{"formula": "an As dangling bond (backed by two Ga and one In) near the interface of Al2O3 on In0.5Ga0.5As(110)", "case": "1.0 Å into the In0.5Ga0.5As from interface 1, the upper (110) face of In0.5Ga0.5As against Al2O3, total charge 0, reaction: As• + H2 → As-H + H", "xc": "r2SCAN+rVV10", "remark": "one path at one site in one model; the released atom ends up bonded, not free; not checked against measurements", "reaction energy ΔE_r with non-interacting reactants and non-interacting products [eV]": 2.55}
{"formula": "threefold-coordinated C atom with one dangling bond and three Si neighbours, near the interface between Al2O3 and 4H-SiC(0001)", "case": "0.9 Å into the 4H-SiC from interface 2, the C face, (000-1), of 4H-SiC against Al2O3, total charge 0, reaction: C• + H2 → C-H + H", "xc": "RPBE", "remark": "one path at one site in one model; the released atom ends up bonded, not free; the same calculation in HSE06 missed its lab check", "reaction energy ΔE_r with non-interacting reactants and non-interacting products [eV]": 0.55}
{"formula": "As dangling bond (back-bonded to two Ga) near the Al2O3/As-terminated GaAs(001) interface", "case": "0.7 Å into the GaAs from interface 1, the upper As-terminated (001) face of GaAs against Al2O3, total charge 0, reaction: among the atoms of As• + HF, a step that breaks As-As, O-Al and F-H and forms As-H, As-As and Al-F", "xc": "DFT (r2SCAN)", "remark": "one path at one site in one model; may include a change elsewhere in the stack; not checked against measurements", "reaction energy ΔE_r with non-interacting reactants and non-interacting products [eV]": 0.00}